Within rev-vdW-DF2, Ir(Me-amd)(CO) adsorbed on Si-terminated IrSi(011) (axes b < a < c) (Me-amd: N,N'-dimethylacetamidinate) is found to have a minimum bond length from adsorbed-species iridium to surface silicon of 2.36 Å, a shortest bond between an Ir atom of the adsorbate and an Ir atom of the surface of 2.73 Å, a minimum bond length from adsorbed-species nitrogen to surface silicon of 1.82 Å, a d_Ir–N of the adsorbed species of 2.14 Å, a longest C–N bond in the adsorbed species of 1.47 Å and an intra-adsorbate C–C bond length of 1.50 Å.